{"formula": "CoZr₃", "sg": "Cmcm, no. 63", "xc": "r2SCAN", "bulk elastic modulus [GPa]": 100}
{"formula": "ThAuNTe", "sg": "P4/nmm, no. 129", "xc": "r2SCAN", "net magnetic moment μ [μB per atom]": 0.00}
{"formula": "CsAgC4Cl2", "sg": "Pm", "xc": "r2SCAN+rVV10", "modulus of elasticity in shear [GPa]": 32, "E-modulus [GPa]": 82}
{"formula": "Al₆Ag₉Ba₂Ge₂", "sg": "R3̄m, no. 166", "xc": "r2SCAN", "average volume per atom [Å³/atom]": 19.8}